{"formula": "Rb3TiCl6", "sg": "R-3", "xc": "HISS", "calculated E_gap [eV]": 4.20}
{"formula": "Hf2V2C3N", "sg": "C2/m, #12", "xc": "OFR2", "calculated E_gap [eV]": 0.00}
{"formula": "InGaSb2", "sg": "I-42d, #122", "case": "(110) slab, 11.2-Å-thick slab", "xc": "HSE03", "calculated E_gap [eV]": 0.92, "measured": "bulk Ga0.5In0.5Sb (alloy, F-43m): band gap = 0.43 eV"}
{"formula": "Pt3Pd2Zn4", "sg": "P-3m1", "case": "(11-20) surface, 8.5 Å film", "xc": "HSE06", "calculated E_gap [eV]": 0.00}
{"formula": "Sr3Mg2As4", "sg": "C2/m, #12", "xc": "vdW-DF3-opt2", "calculated E_gap [eV]": 0.00}
{"formula": "In2Al3GaTe5Se", "sg": "Cm, #8", "xc": "MS-B86bl", "calculated E_gap [eV]": 1.69}
{"formula": "Ca3ScNBiSb", "sg": "C2/c, #15", "xc": "r2SCAN", "remark": "doubtful: the gap is so narrow that the bands may be crossed or inverted", "calculated E_gap [eV]": 0.09}
{"formula": "GaAlAsSb", "sg": "Pmc2_1, #26", "case": "(010) slab, 21.6-Å-thick slab", "xc": "HSE12s", "calculated E_gap [eV]": 0.91}
{"formula": "RbBiF6", "sg": "R-3, #148", "xc": "HSE06", "calculated E_gap [eV]": 5.32}
{"formula": "CaPd4In2", "sg": "P4_2/mnm, #136", "xc": "HSE06", "calculated E_gap [eV]": 0.00}
{"formula": "SnPtS2Se2", "sg": "Cm, #8", "case": "two-dimensional crystal, layer count 1", "xc": "LDA", "calculated E_gap [eV]": 0.86}
{"formula": "Hf3Ir3Co3AlIn2", "sg": "Imm2", "xc": "HISS", "calculated E_gap [eV]": 0.00}
{"formula": "Ta3Nb5", "sg": "Im-3m", "xc": "HSE12+SOC", "calculated E_gap [eV]": 0.00}
{"formula": "Cu2HfS3", "sg": "P2_1/m, #11", "case": "(100) slab, 6.0-Å-thick slab", "xc": "SOGGA", "calculated E_gap [eV]": 0.75}
{"formula": "Mg3Pd4Sb", "sg": "C2/m, #12", "xc": "PBEsol", "calculated E_gap [eV]": 0.00}
{"formula": "Sr4MgZnSb4", "sg": "Cm, #8", "xc": "SOGGA", "calculated E_gap [eV]": 0.46}
{"formula": "L21 MnFe2Ge", "case": "(110) slab, 7.9-Å-thick slab", "xc": "LDA", "remark": "doubtful", "calculated E_gap [eV]": 0.00}
{"formula": "PbS2", "sg": "Pa-3", "case": "(001) surface, 10.3 Å film", "xc": "HSE12", "calculated E_gap [eV]": 1.81}
{"formula": "TaCo", "sg": "P6_3/mmc, #194", "case": "(10-10) slab, 12.9-Å-thick slab", "xc": "r2SCAN", "calculated E_gap [eV]": 0.00}
{"formula": "BaCaPt", "sg": "P4/nmm, #129", "xc": "HSE06", "calculated E_gap [eV]": 0.00}
{"formula": "rock-salt AmP", "xc": "HISS", "calculated E_gap [eV]": 0.00}
{"formula": "Ta3MoAs3P", "sg": "Cm, #8", "xc": "r²SCAN+SOC", "calculated E_gap [eV]": 0.00}
{"formula": "TiNi2Cu", "sg": "P4/mmm, #123", "case": "(110) slab, 4.3-Å-thick slab", "xc": "HSE06", "calculated E_gap [eV]": 0.00}
{"formula": "LaCuIrGe2", "sg": "I-4m2", "xc": "PBEsol", "calculated E_gap [eV]": 0.00}
{"formula": "WMo8", "sg": "I4/mmm, #139", "case": "(101) slab, 8.9-Å-thick slab", "xc": "HSE06", "calculated E_gap [eV]": 0.00}
{"formula": "Zr5Rh4Cu", "sg": "P4/mmm, #123", "xc": "HSE06", "calculated E_gap [eV]": 0.00}
{"formula": "Y3RhGa3Sn2", "case": "(10-10) film, about 12 Å thick (on the ordered crystal's own axes)", "xc": "HSE06", "calculated E_gap [eV]": 0.00}
{"formula": "CrP", "sg": "I4_1md, #109", "xc": "r2SCAN", "calculated E_gap [eV]": 0.00}
{"formula": "ScZr2Ni2", "sg": "P4/mbm, #127", "xc": "HSE12s", "calculated E_gap [eV]": 0.00}
{"formula": "ZrTi4Ir", "sg": "C2/m, #12", "xc": "HSE12", "calculated E_gap [eV]": 0.00}
{"formula": "TaMoS2Se2", "sg": "P2/m, #10", "case": "two-dimensional crystal, 2L", "xc": "HSE06+D3(BJ)", "calculated E_gap [eV]": 0.00}
{"formula": "CuZnAs", "sg": "P-3m1", "case": "(0001) surface, 7.2 Å film", "xc": "MVS", "calculated E_gap [eV]": 0.00}